monoclinic HfO2 in P21/c, vacancy of O next to a vacancy of O, charge -1, spin 1/2, on the O site with 4 Hf at a mean 2.20 Å and the O site with 4 Hf at a mean 2.20 Å, about Ci symmetry, nucleus: Hf with 7 O at 2.04 to 2.24 Å, 4.05 Å from the atom with the most spin, mean of 2 alike by HSE06 (remark: hardly checked against measurements for such a metal; the orbital term is left out, and may be large; the isotropic part lacks core polarization) → ¹⁷⁷Hf principal hyperfine coupling constant (smallest in magnitude) 4.38 MHz, intermediate-magnitude principal value of the ¹⁷⁷Hf hyperfine tensor 4.60 MHz, hafnium-177 hyperfine interaction tensor eigenvalue farthest from zero 4.77 MHz
hafnon (HfSiO₄), Hᵢ–v_{Hf} complex, charge 0, spin 1/2, about C1 symmetry, nucleus: Hf with 8 O at 2.11 to 2.26 Å, 4.59 Å from the atom with the most spin by HSE06 (remark: this charge is never the stable one; the isotropic part lacks core polarization) → ¹⁷⁷Hf principal hyperfine coupling constant (smallest in magnitude) -1.30 MHz, intermediate-magnitude principal value of the ¹⁷⁷Hf hyperfine tensor -1.35 MHz, hafnium-177 hyperfine interaction tensor eigenvalue farthest from zero -1.49 MHz